Simulation summary

Crystal & System & Method & Remark & Radial distance R of the 3 nearest N atoms from Ir [angstrom] & Ir–N bond-stretching force constant (3 nearest N neighbours) [eV/Å²] & Ir–N distance (4th nearest N atom) [angstrom] & Ir–N stretching force constant for the 4th nearest N atom [eV/Å²] \\
\hline
wurtzite GaN & Ir_Ga, charge +2 & HSE06 hybrid DFT & from a small supercell, whose images affect the defect strongly & 1.93 & 13.6 & 1.97 & 11.8 \\